bare C54-TiSi2(001), surface Ti atom (bonded to 8 Si, and to S of the adsorbate; level with the adsorbate-free surface's top heavy atom) beside intact adsorbed BuSH, coverage 0.64 per nm²
functional: r²SCAN+rVV10
remark: the thin slab distorts; the surface is metastable, as it has a lower form
distance from Ti to its nearest bonded Si neighbour: 2.56 Å
longest Ti-Si bond distance: 2.90 Å
Ti–S bond length to the adsorbate: 2.57 Å